Calculated properties

## Mo3TaS8 [P-6m2]
PBE+D3(BJ) results
formation enthalpy: -1.0 eV atom⁻¹